Calculated properties

amorphous 20.7Al2O3·33.3BaO·33.3SiO2·12.7B2O3; r²SCAN+rVV10 (remark: a learned potential made the glass); mean bond length 2.109 Å; formation energy -3.09 eV/atom
amorphous Si0.56Ba0.34B0.1O1.073N0.358; r²SCAN+rVV10 (remark: a learned potential made the glass); mean bond length 2.242 Å; formation energy -2.59 eV/atom
amorphous Si54Ca20Al16B10 oxynitride with 28% N; r²SCAN+rVV10 (remark: a learned potential made the glass); mean bond length 1.887 Å; formation energy -2.49 eV/atom
amorphous 57.7SiO2·15.3B2O3·19.6ZnO·7.4La2O3; r²SCAN+rVV10 (remark: a learned potential made the glass); mean bond length 1.821 Å; formation energy -2.79 eV/atom